## MgO, nitrogen–fluorine complex (N_O–F_O), charge +1, spin 1/2, about C2 symmetry, nucleus: Mg with 4 O at 2.02 to 2.10 Å, 1 N at 2.10 Å and 1 F at 2.25 Å, 2.1 Å from the atom with the most spin, mean of 2 alike
HSE06 results
remark: the isotropic part lacks core polarization
²⁵Mg principal hyperfine coupling constant of smallest magnitude: 2.26 MHz
principal value of A(²⁵Mg) with the second-largest magnitude: 3.38 MHz
largest-magnitude principal value of the ²⁵Mg hyperfine tensor: 3.40 MHz